| Compound | Space group | Theory | Remark | Result |
|---|---|---|---|---|
| Li2TaNbO6 (lithium tantalum niobium oxide) | P4/m | r2SCAN | doubtful: it includes the strain energy of another functional's geometry | formation energy -2.73 eV/atom |
| SnOS | P2_13 | PBEsol | - | Poisson's ratio (Hill average) 0.417; longitudinal speed of sound in a polycrystal 4.535 km/s; transverse speed of sound in a polycrystal 1.710 km/s; elastic Debye temperature 227.1 K |